## CH3CHO(ads) → CH3CO(ads) + H(ads) on CoSi2(110) with mixed Co/Si termination
r2SCAN+rVV10//rev-vdW-DF2 results
remark: not checked against measurements
reaction energy (each species adsorbed separately): 0.27 eV

## CHCHCHCHCHCHCHC* → CHCHCHCH* + CHCHCHC* on Al-terminated θ-CuAl2(001)
rev-vdW-DF2 results
remark: not checked against measurements
reaction energy (each species adsorbed separately): 0.54 eV

## oxygen loss from adsorbed HCO (HCO* → CH* + O*) on the Ni/Si-terminated NiSi(010) slab with bulk axes b < a < c
r2SCAN+rVV10//rev-vdW-DF2 results
remark: not checked against measurements
reaction energy (each species adsorbed separately): -1.17 eV

## fluorinated silica glass (SiOF) at 7 at.% F (simulated as Si36F8O68), reaction Si-F + H2 → Si-H + HF of one molecule with one Si-F bond, for a single site chosen for its low-energy product, bond length 1.58 Å, the Si under attack bound to 1 F and 3 O and the departing F to 1 Si
rev-vdW-DF2 on r2SCAN+rVV10 geometries results
remark: the same calculation in r2SCAN+rVV10 missed its lab check on reaction energies; the glass is a bond-switching model
reaction energy (from the free gas and the empty glass, with the by-product removed to the gas, negative if favourable): 1.25 eV

## reaction Ru(acac)2* + H* → Ru(acac)* + Hacac* on Ru/Si-terminated CsCl-type RuSi(110), Hacac: acetylacetone (enol), acac: acetylacetonate
rev-vdW-DF2 results
remark: this method puts whole depositions too far uphill
reaction energy (each species adsorbed separately): 0.49 eV

## the reaction SiBr2I2* → SiBr2I* + I* on Si-terminated Mo3Si(110)
r2SCAN+rVV10//rev-vdW-DF2 results
remark: not checked against measurements
reaction energy (each species adsorbed separately): -0.47 eV

## cyclo[CH2CH2CH2CH2CH2]* → cyclo[CH2CH2CH2CH2CH]* + H* on δ-Ni2Si(100) with Ni termination, lattice axes ordered b < a < c
r2SCAN+rVV10//rev-vdW-DF2 results
remark: not checked against measurements
reaction energy (each species adsorbed separately): 0.13 eV

## CNC(CH3)NC* → CNC(CH2)NC* + H* on Rh(111)
r2SCAN+rVV10//rev-vdW-DF2 results
remark: not checked against measurements; the slab's lower magnetic state isn't used
reaction energy (each species adsorbed separately): 0.77 eV